Formula, Space group, Case, Method, Result
Cr3ReO8, No. 65, "double counting: following, kelvin: 600", PBEsol+DMFT at 600 K, "magnetic ions' share of the states at the poorer edge of the gap by DMFT, taken as 0 if there is no gap or a wide band sets it 14 %; mean lasting moment of the Cr atoms by DMFT 2.9 μB"
LuCo3, No. 166, "double counting: fixed, kelvin: 600", PBEsol+DMFT at 600 K with a fixed double counting, "magnetic ions' share of the states at the poorer edge of the gap by DMFT, taken as 0 if there is no gap or a wide band sets it 0.0 %; mean lasting moment of the Co atoms by DMFT 0.5 μB"
LiMnSe2, No. 122, "double counting: fixed, kelvin: 600", PBEsol+DMFT at 600 K with a fixed double counting, "magnetic ions' share of the states at the poorer edge of the gap by DMFT, taken as 0 if there is no gap or a wide band sets it 0.0 %"
CrSiO3, No. 51, "double counting: following, kelvin: 600", PBEsol+DMFT at 600 K, "magnetic ions' share of the states at the poorer edge of the gap by DMFT, taken as 0 if there is no gap or a wide band sets it 77 %"
CuCo3Ru4O12, No. 204, "double counting: fixed, kelvin: 600", PBEsol+DMFT at 600 K with a fixed double counting, "magnetic ions' share of the states at the poorer edge of the gap by DMFT, taken as 0 if there is no gap or a wide band sets it 0.0 %"
Fe2O3, C2/m, "double counting: following, kelvin: 600", PBEsol+DMFT at 600 K, "magnetic ions' share of the states at the poorer edge of the gap by DMFT, taken as 0 if there is no gap or a wide band sets it 39 %"
CoSbOF3, No. 12, "double counting: following, kelvin: 600", PBEsol+DMFT at 600 K, "magnetic ions' share of the states at the poorer edge of the gap by DMFT, taken as 0 if there is no gap or a wide band sets it 14 %; mean lasting moment of the Co atoms by DMFT 2.9 μB"
MnSi(BO3)2, No. 148, "u: 6.8, double counting: following, kelvin: 600", PBEsol+DMFT at 600 K with U = 6.8 eV and no U on the anions, "magnetic ions' share of the states at the poorer edge of the gap by DMFT, taken as 0 if there is no gap or a wide band sets it 13 %"